Simulation summary

Formula; Symmetry; Case; Functional; Result
MgAs2O6; P-31m; neutral O vacancy, 27-atom cell, from the pure elements; DFT-r2SCAN; ΔE_f 4.20 eV
TiCr2Te2S4; Cm, #8; -; PBEsol+DMFT; "largest paramagnetic-state d-shell local moment at long times 2.997 μB; maximum short-time (τ = 0) d-shell moment 3.264 μB"
orthorhombic IrSi (110) surface; -; t_film = 5.6 Å; DFT-r2SCAN; density of states within about 0.2 eV of the Fermi energy 0.555 states/eV per atom
KNCO; R3m, #160; -; r2SCAN+rVV10; mean atomic volume 19.2 Å³/atom